Computed values

crystal, symmetry, theory, remark, result
As1 O5 Ta1, "Pnma, No. 62", r²SCAN, -, electron self-trapping energy 0.37 eV; energy of the self-trapped electron level below the conduction band edge 0.96 eV; small electron polaron binding energy on a metal or metalloid site 0.37 eV
Li1 Nb1 O2, "P6_3/mmc, No. 194", r²SCAN, no self-trapped carrier was found, electron self-trapping energy 0.00 eV
ZrMo3O8, P-3m1, r²SCAN, -, electron self-trapping energy 0.08 eV; energy of the self-trapped electron level below the conduction band edge 0.64 eV
TiV2O7, Pa-3, r²SCAN, no self-trapped carrier was found, electron self-trapping energy 0.00 eV